NpO2(SO4) (P21/c) | r2SCAN+U | Bader volume averaged over Np sites 14.5 Å³ | Bader volume averaged over S sites 3.5 Å³ | Bader volume averaged over O sites 16.4 Å³
NiCu3Ga (Cmcm) | DFT (r2SCAN) | Bader volume averaged over Ni sites 12.3 Å³ | Bader volume averaged over Cu sites 11.6 Å³ | Bader volume averaged over Ga sites 12.7 Å³
Mo5O12F3 (P1) | r2SCAN+U | Bader volume averaged over Mo sites 9.2 Å³ | Bader volume averaged over O sites 15.2 Å³ | Bader volume averaged over F sites 14.6 Å³
YPt<sub>4</sub>ZnAl<sub>2</sub> (R-3m) | DFT (r2SCAN) | Bader volume averaged over Y sites 15.0 Å³ | Bader volume averaged over Pt sites 24.5 Å³ | Bader volume averaged over Zn sites 9.4 Å³ | Bader volume averaged over Al sites 5.9 Å³
K<sub>3</sub>InV<sub>2</sub>O<sub>8</sub> (P-3m1) | DFT (r2SCAN) | Bader volume averaged over K sites 18.9 Å³ | Bader volume averaged over In sites 11.3 Å³ | Bader volume averaged over V sites 7.4 Å³ | Bader volume averaged over O sites 16.7 Å³
Dy<sub>2</sub>Re<sub>3</sub>Si<sub>5</sub> (P4/mnc) | DFT (r2SCAN) | Bader volume averaged over Dy sites 15.6 Å³ | Bader volume averaged over Re sites 19.5 Å³ | Bader volume averaged over Si sites 15.0 Å³
ZrF<sub>4</sub>·3H<sub>2</sub>O (P2<sub>1</sub>/c) | r2SCAN+rVV10 | Bader volume averaged over Zr sites 9.3 Å³ | Bader volume averaged over O sites 17.1 Å³ | Bader volume averaged over H sites 1.7 Å³ | Bader volume averaged over F sites 14.2 Å³
La<sub>6</sub>Os<sub>2</sub>PtBr<sub>3</sub> (C2/m) | r2SCAN+rVV10 | Bader volume averaged over La sites 24.3 Å³ | Bader volume averaged over Os sites 32.6 Å³ | Bader volume averaged over Pt sites 33.9 Å³ | Bader volume averaged over Br sites 36.2 Å³
Bi2SeSI2 (Pm) | r2SCAN+rVV10 | Bader volume averaged over Bi sites 24.4 Å³ | Bader volume averaged over Se sites 37.0 Å³ | Bader volume averaged over S sites 33.8 Å³ | Bader volume averaged over I sites 45.9 Å³
CsPbTaO<sub>4</sub> (P2<sub>1</sub>/m) | r2SCAN+rVV10 | Bader volume averaged over Cs sites 34.2 Å³ | Bader volume averaged over Pb sites 26.0 Å³ | Bader volume averaged over Ta sites 11.8 Å³ | Bader volume averaged over O sites 18.2 Å³
cubic double perovskite Sr2CdWO6 (Fm-3m, #225) | DFT (r2SCAN) | Bader volume averaged over Sr sites 17.6 Å³ | Bader volume averaged over Cd sites 12.6 Å³ | Bader volume averaged over W sites 8.3 Å³ | Bader volume averaged over O sites 13.9 Å³
Rb<sub>4</sub>KReO<sub>6</sub> (C2/m) | DFT (r2SCAN) | Bader volume averaged over Rb sites 24.7 Å³ | Bader volume averaged over K sites 20.5 Å³ | Bader volume averaged over Re sites 8.9 Å³ | Bader volume averaged over O sites 15.5 Å³
CaRhN (P4/mmm) | DFT (r2SCAN) | Bader volume averaged over Ca sites 12.5 Å³ | Bader volume averaged over Rh sites 23.2 Å³ | Bader volume averaged over N sites 12.6 Å³
DyCdGa (P-62m) | DFT (r2SCAN) | Bader volume averaged over Dy sites 18.5 Å³ | Bader volume averaged over Cd sites 22.9 Å³ | Bader volume averaged over Ga sites 23.9 Å³
Co<sub>2</sub>Ni<sub>6</sub>Ir (C2/m) | DFT (r2SCAN) | Bader volume averaged over Co sites 10.1 Å³ | Bader volume averaged over Ni sites 10.6 Å³ | Bader volume averaged over Ir sites 16.1 Å³
inverse Heusler Fe<sub>2</sub>MnGa | DFT (r2SCAN) | Bader volume averaged over Fe sites 12.4 Å³ | Bader volume averaged over Mn sites 11.6 Å³ | Bader volume averaged over Ga sites 13.7 Å³
Fe<sub>6</sub>CoRh (P4/mmm) | DFT (r2SCAN) | Bader volume averaged over Fe sites 11.3 Å³ | Bader volume averaged over Co sites 12.2 Å³ | Bader volume averaged over Rh sites 16.4 Å³
Na<sub>2</sub>Au<sub>3</sub>TlAs<sub>2</sub> (R-3m) | DFT (r2SCAN) | Bader volume averaged over Na sites 10.1 Å³ | Bader volume averaged over Au sites 25.6 Å³ | Bader volume averaged over Tl sites 32.1 Å³ | Bader volume averaged over As sites 29.9 Å³
Ca<sub>2</sub>Ni<sub>3</sub>Ga (P6<sub>3</sub>/mmc) | DFT (r2SCAN) | Bader volume averaged over Ca sites 12.9 Å³ | Bader volume averaged over Ni sites 17.6 Å³ | Bader volume averaged over Ga sites 17.9 Å³
URuH<sub>5</sub> (Immm) | DFT (r2SCAN) | Bader volume averaged over U sites 18.6 Å³ | Bader volume averaged over Ru sites 15.9 Å³ | Bader volume averaged over H sites 5.3 Å³
NaCmPo<sub>2</sub> (R-3m) | r2SCAN+rVV10 | Bader volume averaged over Na sites 10.4 Å³ | ⟨V<sub>Bader</sub>⟩(Cm) 23.2 Å³ | Bader volume averaged over Po sites 52.0 Å³
Na<sub>2</sub>HI (P4/nmm) | DFT (r2SCAN) | Bader volume averaged over Na sites 10.3 Å³ | Bader volume averaged over H sites 17.9 Å³ | Bader volume averaged over I sites 55.7 Å³
La<sub>8</sub>CuZn<sub>2</sub> (C2/m) | DFT (r2SCAN) | Bader volume averaged over La sites 30.5 Å³ | Bader volume averaged over Cu sites 28.8 Å³ | Bader volume averaged over Zn sites 30.5 Å³
Sc<sub>2</sub>NiPdGa<sub>4</sub> (Amm2) | DFT (r2SCAN) | Bader volume averaged over Sc sites 11.4 Å³ | Bader volume averaged over Ni sites 16.2 Å³ | Bader volume averaged over Pd sites 20.8 Å³ | Bader volume averaged over Ga sites 17.2 Å³
Sr<sub>3</sub>UN<sub>4</sub> (P2/c) | DFT (r2SCAN) | Bader volume averaged over Sr sites 17.8 Å³ | Bader volume averaged over U sites 15.8 Å³ | Bader volume averaged over N sites 17.2 Å³
C<sub>20</sub>H<sub>15</sub>BrO<sub>3</sub>S (P2<sub>1</sub>) | r2SCAN+rVV10 | Bader volume averaged over C sites 10.0 Å³ | Bader volume averaged over H sites 6.4 Å³ | Bader volume averaged over O sites 15.7 Å³ | Bader volume averaged over S sites 27.9 Å³ | Bader volume averaged over Br sites 36.2 Å³
AgNi<sub>2</sub>O<sub>4</sub> (R-3m) | r2SCAN+U | Bader volume averaged over Ag sites 17.0 Å³ | Bader volume averaged over Ni sites 7.8 Å³ | Bader volume averaged over O sites 10.7 Å³
Pb<sub>2</sub>PaBr<sub>8</sub> (C2/m) | r2SCAN+rVV10 | Bader volume averaged over Pb sites 25.8 Å³ | Bader volume averaged over Pa sites 20.9 Å³ | Bader volume averaged over Br sites 38.6 Å³
La<sub>8</sub>AsP<sub>3</sub>S<sub>4</sub> (R-3m) | r2SCAN+rVV10 | Bader volume averaged over La sites 22.6 Å³ | Bader volume averaged over As sites 33.4 Å³ | Bader volume averaged over P sites 31.8 Å³ | Bader volume averaged over S sites 29.5 Å³
SrCd<sub>2</sub>Ge<sub>2</sub> (I4/mmm) | DFT (r2SCAN) | Bader volume averaged over Sr sites 20.5 Å³ | Bader volume averaged over Cd sites 22.7 Å³ | Bader volume averaged over Ge sites 26.9 Å³
Cs<sub>2</sub>CaH<sub>2</sub>F<sub>2</sub> (I4/mmm) | DFT (r2SCAN) | Bader volume averaged over Cs sites 38.3 Å³ | Bader volume averaged over Ca sites 12.5 Å³ | Bader volume averaged over H sites 17.8 Å³ | Bader volume averaged over F sites 16.1 Å³
LaZrTe<sub>3</sub> (C2/m) | r2SCAN+rVV10 | Bader volume averaged over La sites 23.1 Å³ | Bader volume averaged over Zr sites 16.2 Å³ | Bader volume averaged over Te sites 38.8 Å³